LAK on r²SCAN geometries predicts that an O atom (bonded to 2 Ga and 1 Zn; 2.67 Å from the defect) at interstitial H (charge +1; as a hydroxyl; nearest metals Zn at 2.3 Å, Ga at 2.4 Å, Zn at 2.4 Å, In at 2.6 Å and Zn at 2.7 Å) in amorphous InGaZnO4 quenched at 3 K/ps (remark: such values missed their lab check; a learned potential made the glass) has a NQCC C_Q for ¹⁷O of 4.35 MHz.